Simulation summary

Calculations on WMoO$_6$ (P3m1, no. 156) (P3m1 order with 67% unlike pairs) with v2-sregTM yield an electron effective mass m* of 1.01 mₑ.
Calculations on Ga$_3$B$_2$As$_5$ (Imm2, no. 44) with PBEsol yield an electron effective mass m* of 0.30 mₑ.
With HSE06, we obtain for Si$_3$C$_4$ (C2/m, no. 12) (+4.5% shear strain between [100] and [010]) an electron effective mass m* of 0.37 mₑ.
Calculations on Rb$_5$LiSbAs (R3m, no. 160) with r2SCAN yield an electron effective mass m* of 0.18 mₑ.
Calculations on GeSiO$_4$ (P$\bar{4}$2$_1$m, no. 113) with PBEsol yield an electron effective mass m* of 0.34 mₑ.
With PBEsol, we obtain for Ta$_2$SnO$_6$ (C2/m, no. 12) (-1.6% biaxial strain in the (001) plane) an electron effective mass m* of 0.90 mₑ.
Calculations on W$_2$Mo$_2$S$_2$Te$_5$Se (Cm, no. 8) (+3% biaxial strain in the (001) plane, other dimensions held) with r2SCAN+D3(BJ) (remark: doubtful) yield an electron effective mass m* of 0.55 mₑ.
With AM05, we obtain for Pb$_2$Hg$_2$ZnTe$_5$ (I$\bar{4}$m2, no. 119) an electron effective mass m* of 0.40 mₑ.
With PBEsol, we obtain for 2H-AgAlO$_2$ an electron effective mass m* of 0.49 mₑ.
Calculations on 15R-SiC (-0.8% uniaxial strain along [1-100]) with OFR2 yield an electron effective mass m* of 0.35 mₑ. In experiments on unstrained SiC (15R, R3m), the electron mass is 1 m_e.
Calculations on C3H5N3O8 (Cmc21) (-1.5% biaxial strain in the (001) plane) with r2SCAN+D3(BJ) (remark: doubtful) yield an electron effective mass m* of 6.32 mₑ.
Calculations on orthorhombic YCrO$_3$ (+1.6% uniaxial strain along [100], other dimensions held) with vdW-DF (remark: not the ground state; doubtful: the result may have an error that comes from the set-up or the analysis) yield an electron effective mass m* of 2.15 mₑ.
With LDA, we obtain for CdMnS$_2$ (Cm, no. 8) (+1% biaxial strain in the (100) plane) an electron effective mass m* of 1.26 mₑ.
With r2SCAN, we obtain for AgGaO$_2$ (Pna2$_1$, no. 33) (+1% biaxial strain in the (100) plane, other dimensions held) an electron effective mass m* of 0.22 mₑ.
With mTASK, we obtain for Sr$_2$ZrSnO$_6$ (Fm$\bar{3}$m, no. 225) an electron effective mass m* of 0.42 mₑ.
Calculations on CHI$_3$ (P6$_3$, no. 173) (at 3 GPa) with LDA yield an electron effective mass m* of 0.68 mₑ.
Calculations on MgCdZn$_2$S$_4$ (R3m, no. 160) with PBEsol yield an electron effective mass m* of 0.17 mₑ.
With PBEsol, we obtain for LiAgBa$_2$Te$_2$F$_2$ (P$\bar{4}$m2, no. 115) an electron effective mass m* of 0.30 mₑ.
With WC, we obtain for Cu$_2$NbVO$_6$ (R3, no. 146) (-4.5% uniaxial strain along [0001]) an electron effective mass m* of 2.26 mₑ.
With GLLB-SC, we obtain for beta-cristobalite SiO2 (I-42d) (+6.75% shear strain between [100] and [001]) an electron effective mass m* of 0.60 mₑ. As measured, SiO2 (amorphous) has an electron mass of 0.5 m_e (film, tunnelling effective mass, thermally grown thin oxide, Fowler-Nordheim tunnelling).
Calculations on rhombohedral InGaAl2P4 (R3m) with PBEsol yield an electron effective mass m* of 0.35 mₑ.
With TASK, we obtain for Sr$_2$PI (R$\bar{3}$m, no. 166) an electron effective mass m* of 0.48 mₑ.
Calculations on AgCrP$_2$S$_6$ (P2/c, no. 13) (-2.4% uniaxial strain along [001]) with rev-vdW-DF2 (remark: not the ground state) yield an electron effective mass m* of 1.50 mₑ.
With r2SCAN, we obtain for BaCaTi$_2$O$_6$ (Amm2, no. 38) (-1.5% biaxial strain in the (010) plane) an electron effective mass m* of 0.68 mₑ.
Calculations on Cs$_3$SbF$_6$ (R3, no. 146) (on the lattice of Rb3SbF6) with PBEsol yield an electron effective mass m* of 1.22 mₑ.
Calculations on Ga$_4$C$_2$SSe (I$\bar{4}$, no. 82) (on the lattice of Al4C2SSe) with MS2 yield an electron effective mass m* of 0.31 mₑ.
With AM05, we obtain for HgMg$_4$Se$_2$Te$_3$ (R3m, no. 160) (+1.6% uniaxial strain along [11-20]) an electron effective mass m* of 0.13 mₑ.
Calculations on HfO$_2$ (Pmn2$_1$, no. 31) (+3.38% shear strain between [100] and [010]) with PBEsol yield an electron effective mass m* of 1.06 mₑ.
Calculations on Gd2S3-type Y$_2$O$_3$ (+0.8% biaxial strain in the (001) plane) with r2SCAN yield an electron effective mass m* of 0.70 mₑ.
With rev-vdW-DF2, we obtain for SnPt$_3$S$_8$ (C2/m, no. 12) (-2.4% biaxial strain in the (100) plane) an electron effective mass m* of 0.41 mₑ.
Calculations on CO$_2$ phase III (+2.4% uniaxial strain along [100], other dimensions held) with r2SCAN+D3(BJ) yield an electron effective mass m* of 0.71 mₑ.
Calculations on Pb$_4$O$_2$TeSe (Amm2, no. 38) with PBEsol (remark: doubtful: the gap is so narrow that the bands may be inverted) yield an electron effective mass m* of 0.39 mₑ.